First-principles data

| compound | system | theory | remark | C_Q(¹¹⁵In) [MHz] |
|---|---|---|---|---|
| am-InGaZnO₄ | In atom (bonded to 6 O; 3.77 Å from the defect) at an O vacancy (charge +2; the missing O was bonded to 2 Ga and 1 Zn; nearest metals Ga at 1.6 Å, Zn at 1.9 Å, Zn at 2.5 Å, Ga at 2.8 Å and Zn at 3.1 Å) | HSE06 on r2SCAN geometries | such values missed their lab check, which had only other elements; a learned potential made the glass; includes a lasting rearrangement of the glass | -234 |